Computed values

Task: estimate the r2SCAN result for HgLa₃N (Pm3̄m).
Answer: bulk modulus 70 GPa

Task: estimate the PBE result for AcLiTe₂ (Fm3̄m).
Answer: energy of formation -1.22 eV/atom

Task: estimate the HSE06 result for SnRbCl₃ (P2₁3).
Answer: computed band gap 4.45 eV

Q: What does r2SCAN give for Li2Si2O5 (I222)?
A: The net moment is 0.00 μB/atom.